First-principles data

Task: estimate the HISS result for Ca2 Cu4 Mg1 Si3 (space group No. 21).
Answer: DOS near EF (about ±0.4 eV) 0.299 states/eV per atom